First-principles data

Q: What does PBEsol give for a neutral gallium-on-rhodium antisite (GaRh) (6-fold site) in Rh5GaS8 in No. 22 (28-atom cell)?
A: The density of states within about 0.4 eV of the Fermi energy is 0.444 states/eV per atom.

Q: What does EAM (force field) give for a (110) slab of Pt3PdNi4 in No. 99 (5.7 Å film)?
A: The surface energy is 2.24 J/m2.

Task: estimate the PET-OMat-S (machine-learned potential) result for In3B2PAs4 in No. 44.
Answer: B0 70 GPa

Task: estimate the HSE06+SOC result for a neutral aluminum-on-phosphorus antisite (AlP) in Al6PAsSb4 in No. 1 (48-atom cell).
Answer: calculated largest gap near EF 0.780 eV